r2SCAN run on Zn₄SeS₃ (space group P-43m, no. 215), vanadium substituting for zinc, alloy with an ordered atomic arrangement finished: nearest-neighbour V–S distance, charge state +1 = 2.34 Å, displacement of V from the lattice site in charge state +1 = 0.02 Å, nearest-neighbour V–S distance, charge state 0 = 2.41 Å, displacement of V from the lattice site in charge state 0 = 0.18 Å
r²SCAN+rVV10 run on O adsorbed on clean Pd(111), coverage 22.9 nm⁻², removal of one surface atom as Pd(g), 0.79 nm² supercell (remark: not checked against measurements; a rebuilt layer, which a real surface needn't reach; an upper bound; its electronic state is in doubt; r2SCAN+rVV10's magnetism here may be an artefact) finished: lowest removal energy found among the sites, with any ligands supplied by the surface = 5.22 eV
rev-vdW-DF2//r²SCAN+rVV10 run on bare (1-102) surface of α-Al₂O₃, etch step *AlCl2 + HCl(g) → *AlCl2-Cl + H (on 1 Cl) (HCl splitting its H-Cl bond; once the site has reacted with 2 HCl), cell area 1.22 nm² (remark: not checked against measurements; a lower path may exist) finished: energy barrier from the adsorbed reactants to the transition state = 0.72 eV, ΔETS vs. isolated reactants = 0.07 eV
HSE06 on r²SCAN geometries run on a-In–Ga–Zn–O with cation ratio In:Ga:Zn = 1:2:1, O atom (bonded to 1 In, 1 Ga and 1 Zn; 2.85 Å from the defect) at interstitial H (charge -1; as H on metal; nearest metals Ga at 1.6 Å, In at 2.1 Å, Zn at 2.9 Å, Zn at 3.4 Å and Zn at 3.4 Å) (remark: such values missed their lab check; a learned potential made the glass; usually not the lowest form at this charge; includes a lasting rearrangement of the glass) finished: C_Q(¹⁷O) = 5.30 MHz
r²SCAN ΔSCF on r²SCAN+rVV10 geometries run on clean C54 TiSi₂(001) surface, C atom (bonded to N and 3 C; C-N 1.49 Å, C-C 1.53 to 1.54 Å) of intact adsorbed W(NtBu)2(NMe2)2, θ = 0.64 nm⁻² (remark: its lab check passed, but had no case like this; the thin slab distorts; the surface is metastable, as it has a lower form; partly dissociated, with a bond stretched by over 18%; a bond of the surface opens) finished: EB(C 1s) (EF = 0, calibrated to one experimental line) = 285.60 eV
r²SCAN+rVV10 run on OH-terminated α-cristobalite SiO₂(101) with 4.9 single Si-OH groups per nm², band of the O-C stretch of CH3 bonded to O (one mode per cell) at the reacting site after the step O-H* + Hf(MeCp)2Me(OMe) → O-Hf(MeCp)Me(OMe)* + MeCpH, 1.6 nm² surface cell (remark: not checked against measurements; the product may have lower forms) finished: IR intensity per cell with the field normal to the surface = 49 km/mol
harmonic transition-state theory on rev-vdW-DF2 run on SiH₃CH₃* → SiH₂CH₃* + H* on TaSi₂(10-12), Si-terminated, 7.9 CH₃O nm⁻² precoverage, supercell area of 1.53 nm² (remark: this method missed its lab check on clean surfaces' barriers; the layer has a lower arrangement that the search missed; the surface itself rearranges; counts from the reactant's rearranged layer; the top may be too high, as its layer is in a higher form than the reactant's; the search may have missed a lower arrangement of the layer; may include a further rebuilding of the surface; the barrier may be far too high, as the top wasn't joined to the reactant; any barrier to entering the layer is left out; no saddle, as the path falls straight to the products) finished: log10 of the reactive sticking coefficient at 300 °C, neglecting site blocking by the layer = -6.1
r2SCAN run on NbSi2 (space group P6222), interstitial B, under 1 bar each of B2H6 and H2, if no compound forms (remark: not checked against measurements) finished: common logarithm of the equilibrium B-to-host atom ratio in solid solution at 100 °C = -7.0
CCSD(T)//ωB97X-D3(BJ) run on gas-phase dissociative electron attachment e⁻ + LaH(iPr)2 → La(iPr)2⁻ + H (remark: not checked against measurements; spin-contaminated) finished: thermodynamic threshold energy at 0 K = 2.29 eV
r2SCAN run on wurtzite AlN (space group P63mc), Zn on Al's site next to a vacancy of N, charge +2, atom: Al with 4 N at 1.82 to 2.22 Å and 1 Al at 2.64 Å, 2.6 Å from the defect finished: Al Bader charge q (ground state) = 2.38 e, shift in the QTAIM atomic charge of Al from its value in the defect-free crystal = -0.03 e
transition-state theory on r²SCAN+rVV10 run on 1H-MoS₂ monolayer (free-standing) with one upper-face S replaced by O, plus one He atom (remark: not checked against measurements; rough, by a factor of ten or more; no tunnelling) finished: decadic logarithm of the sheet penetration rate (s⁻¹ per opening, from free gas at 1 bar, 25 °C) = -86.7, log10 of the pre-exponential factor in s⁻¹ for permeation per pore from the gas at 1 bar and 25 °C = 5.6, decadic logarithm of the sheet penetration rate (s⁻¹ per opening, from free gas at 1 bar, 400 °C) = -34.7, log10 of the pre-exponential factor in s⁻¹ for permeation per pore from the gas at 1 bar and 400 °C = 6.2
r2SCAN run on Rh at the coincidence interface of Mo(001) with TiN(001), one solute atom per 0.79 nm², matched at 8:9 surface cells, rotated by 45°, TiN strained by -0.7% and -0.7% (remark: this method missed its lab check; an idealized interface, with no sites tried inside the TiN) finished: change in ideal work of separation per segregant atom, Rice-Wang thermodynamic model, segregant on the Mo fracture surface (negative if embrittling) = 1.02 eV, work of separation with solute minus that without, per area (solute on the Mo side of the fracture) = 0.21 J/m^2
HSE06 on r²SCAN geometries run on a-In–Ga–Zn–O with cation ratio In:Ga:Zn = 1:1:2, O atom (bonded to 1 In and 3 Zn at 1.87 to 2.16 Å), melt-quench model no. 7, without defects (remark: such values missed their lab check; a learned potential made the glass) finished: C_Q(¹⁷O) = 2.22 MHz
RPBE on rescaled rev-vdW-DF2 geometries run on F absorbed interstitially just under the Si-terminated NiSi₂(111) surface, adsorbate density 9.8 F nm⁻² (5/cell), lowest-energy position of the weakest-bound atom for depths from 2.58 to 5.16 Å, remaining adsorbates on the surface (remark: the same calculation in rev-vdW-DF2 missed its lab check on pure metals; reference state: metastable, as a structure with another adatom moved lies lower) finished: energy relative to the F adatom = 3.66 eV
HSE06 on r²SCAN geometries run on amorphous InGaZnO4 of low density (5.24 g/cm³), H atom (neighbours Zn at 1.56 Å (which has 2 O), Zn at 1.99 Å (4 O); nearest O at 2.50 and 2.64 Å) at an O vacancy with one H 2.5 Å away (charge 0; as H on metal; the missing O was bonded to 1 Ga and 2 Zn; the metals nearest to the vacant site are Ga at 1.7 Å, Zn at 1.8 Å, Zn at 2.2 Å, Ga at 3.5 Å and Zn at 3.6 Å) (remark: a learned potential made the glass; this form is never the stable one in HSE06) finished: s-like net spin within the atom's PAW radius = 0.017 electrons
TASK run on interstitial H atom close to the interface of HfO₂/SiO₂ with Si₀.₅Ge₀.₅(001) pseudomorphically strained to Si, interface 1 (upper Si₀.₅Ge₀.₅(001) against SiO₂) + 1.3 Å into a-SiO₂, 1 Si bonds at charge +1, 1 Si bonds at charge -1 (remark: one site in one model; its rebonding leaves an atom further out short of a bond; not converged with the cell's size; the same calculation in HSE06 missed its lab check) finished: effective electron correlation energy, U_eff, of the defect in charge state 0 = -0.38 eV
RPBE//r²SCAN+rVV10 run on hydroxylated (110) face of rutile SnO₂ with 4.7 terminal OH and 4.7 bridging OH per nm², reaction OH* + HCOOH → O2CH* + H2O (surface group's replacement), 1.29 nm² supercell (remark: not checked against measurements; sensitive to the slab's thickness) finished: activation barrier from the adsorbed state = 1.38 eV, energy of the transition state above the separated reactants = 1.20 eV, energy barrier of the reverse surface reaction, from adsorbed products = 1.38 eV
PBEsol ΔSCF on r²SCAN+rVV10 geometries run on H/Ru(0001) (1 ML, fcc hollow), C atom (in C12H31MoN4, which has no bond to the surface; bonded to 3 H and C; one of 6 alike) of reacted Mo(NtBu)2(NMe2)2 (turned into C12H31MoN4 (with H from the slab, with no bond to the surface)), θ = 0.63 nm⁻² (remark: not checked against measurements; other products may be lower; the hole is probably overscreened in this small cell; a charge-transfer final state, so the main line may lie higher) finished: core-level C 1s binding-energy shift (relative to C bonded to 3 H and C in gaseous Mo(NtBu)2(NMe2)2, after adding the adsorbate-free surface's work function) = 0.95 eV
HSE06 run on C (space group Fd-3m), Ni on C's site, charge -2, spin 1, about C3v symmetry, nucleus: C with 4 C at 1.53 to 1.55 Å, 3.92 Å from the atom with the most spin, mean of 6 alike finished: carbon-13 contact hyperfine coupling = 12.0 MHz, ¹³C anisotropic hyperfine parameter b (A∥ = a + 2b) = 1.18 MHz, Voronoi atomic spin population ρ = 0.018 electrons, spin-up minus spin-down s occupation in the atom's PAW sphere = 0.003 electrons, p-orbital spin population in the atom's PAW sphere = 0.010 electrons
RPBE on r²SCAN geometries run on La on Ta's site in amorphous Ta50N32O18, mean over sites (remark: not checked against measurements; a learned potential made the glass) finished: energy of substitution with La and Ta chemical potentials taken from the bulk elements = 1.17 eV
PBEsol on rescaled r²SCAN geometries run on WC (tungsten carbide) (space group P-6m2, no. 187), He bound to the W vacancy (remark: not checked against measurements) finished: log₁₀ cv for 50% He trapping at 100 °C (cv in vacancies per host atom) = -54.3, log₁₀ cv for 50% He trapping at 400 °C (cv in vacancies per host atom) = -30.2, log₁₀ cv for 50% He trapping at 800 °C (cv in vacancies per host atom) = -19.1
HSE06 ΔSCF run on SiO₂/Si(111), O atom (bonded to 2 Si at 1.62 to 1.64 Å with an angle of 154°; 1.9 Å from the defect's centre; 1.0 Å into the amorphous SiO2 from the interface) at a Si vacancy (charge 0; 0.9 Å into the Si from the interface) in a stack (remark: atoms' shifts narrowly missed their lab check; one small model of the interface) finished: O 1s core-level shift (CLS) referenced to the same atom in the defect-free cell = 0.14 eV
ωB97M-V//r²SCAN+rVV10 run on α-AlF₃(11-20), reaction Al* + 3 F* + 2 HBr(g) → Al vacancy + AlFBr2(g) + 2 HF(g) at a top Al atom (originally bonded to 5 F), 1.39 nm² supercell (remark: r2SCAN+rVV10 missed its lab check on which materials etch) finished: energy of the overall reaction per atom removed = 4.49 eV
rev-vdW-DF2 with HSE06 band edges run on alpha-MoO3 (space group Pnma), Se on O's site, on the 4c site with 1 Mo neighbours at a mean 1.67 Å, with the pure elements as reservoirs (remark: not checked against measurements) finished: defect formation energy with EF halfway between the VBM and CBM = 2.37 eV, stable charge state q at midgap EF = 4 e